DFT results

formula; case; theory; remark; binding energy of the W 4f7/2 photoemission line (zero at the Fermi level, calibrated using one measured line) [eV]; XPS chemical shift of W 4f7/2 from the substrate component [eV]
W(110) slab with a p(2×1) array of O adatoms in threefold-coordinated hollows (½ monolayer); "surface W atom (bonded to 10 W, and to Cl and Hf of the adsorbate; 1.1 Å below the adsorbate-free surface's top heavy atom) beside the adsorbed product of the step HfCl4 → HfCl3* + Cl*, surface coverage 0.88 nm⁻²"; RPBE ΔSCF on r2SCAN+rVV10 geometries; "its lab check passed, but had no case like this; the product may have lower forms"; 31.26; -0.13